orthorhombic TbCrO₃ by r2SCAN+U => bulk modulus B 209 GPa
La2ZnO4 (I4/mmm) by hybrid DFT (HSE06) => theoretical band gap E_g 2.13 eV
CrSn₂O₄(PO₄)₂ (P2₁/c) by r2SCAN+rVV10 => net magnetic moment μ 0.00 Bohr magnetons per atom
Ca₃Cd₂As₄ (C2/m) by r2SCAN+rVV10 => modulus of rigidity 29 GPa, modulus of elasticity 74 GPa
BaSi2O5 (Cmce) by DFT (r2SCAN) => net magnetic moment μ 0.00 Bohr magnetons per atom
AcGe3 (P63/mmc), (10-12) surface by DFT (r2SCAN) => vacuum work function 3.42 eV
Ta₆Au₅C₄ (R3̄m) by DFT (r2SCAN) => E_form -0.46 eV/atom
Cs₅Cd₄As₂Te₂I₃ (P4/mmm) by DFT (r2SCAN) => mass density 5.06 g/cm3
CoGaAl₂ (Cmcm) by DFT (r2SCAN) => E_form -0.23 eV/atom
Cu24Al7Sb (Amm2) by DFT (r2SCAN) => mass density 7.68 g/cm3, ΔE vs. competing phases 59 meV atom⁻¹, cohesive energy (E_coh) 3.91 eV/atom, electronic density of states at the Fermi level N(E_F) 0.29 per eV per atom
Na3AuTe2Br12 (P-1) by r2SCAN+rVV10 => V/N 30.7 Å^3/atom
NaLiCdSiSe4 (Pc), (010) surface, against: water by r2SCAN+rVV10 => ionisation energy I at the semilocal level 5.15 eV, semi-local DFT electron affinity (EA) 2.95 eV